Calculated properties

Task: estimate the DFT-r2SCAN result for Zr on Si's site at the perfect screw dislocation in Si (Fd-3m) (Burgers vector 1/2⟨110⟩, line along ⟨110⟩, core structure: glide set, reconstructed with a double period, one defect per 15.4 Å of line) (remark: this method missed its lab check).
Answer: binding energy to the dislocation in charge state 0 (positive = attractive) 1.89 eV

Task: estimate the HSE06 on r2SCAN geometries result for nickel replacing germanium at the Shockley partial of 90° character in Ge (Fd-3m) (Burgers vector 1/6⟨112⟩, line along ⟨110⟩, glide plane (111), core structure: glide set, with the single-period reconstruction, one defect per 16.1 Å of line) (remark: the same calculation in r2SCAN missed its lab check in Si; the clean core has a lower form, which was corrected for; an electronic state is unsure).
Answer: segregation energy to the dislocation with EF at VBM + 0.04 eV, sign chosen so that positive means attraction 1.38 eV and segregation energy to the dislocation with EF at VBM + 0.61 eV, sign chosen so that positive means attraction 1.09 eV

Task: estimate the dielectric-dependent r2SCAN hybrid on r2SCAN geometries result for interstitial Li at the full screw dislocation core in InP (F-43m) (Burgers vector 1/2⟨110⟩, line along ⟨110⟩, core structure: glide set, reconstructed with a double period, one defect per 16.7 Å of line) (remark: the same calculation in r2SCAN missed its lab check in Si).
Answer: binding energy to the dislocation in charge state +1 (positive = attractive) 0.27 eV

Task: estimate the DFT-r2SCAN result for Ga-site Cr at a perfect 60° dislocation with Ga core in GaAs (F-43m) (Burgers vector 1/2⟨110⟩, line along ⟨110⟩, glide plane (111), core structure: glide set, with a 5/7 ring and a single period, one defect per 16.0 Å of line) (remark: this method missed its lab check in Si).
Answer: binding energy to the dislocation in charge state 0 (positive = attractive) 0.62 eV

Q: What does HSE06 on r2SCAN geometries give for Si-site C at the C core of the vacancy-type Frank partial dislocation in SiC (P6_3mc) (4H polytype, b = 1/4[0001], ξ along ⟨11-20⟩, faulted (0001) plane, lowest-energy core among those searched, 12.3 Å line length per defect) (remark: the same calculation in r2SCAN missed its lab check in Si)?
A: The segregation energy to the dislocation with EF at VBM + 0.74 eV, sign chosen so that positive means attraction is 2.91 eV and the segregation energy to the dislocation with EF at VBM + 2.27 eV, sign chosen so that positive means attraction is 2.03 eV.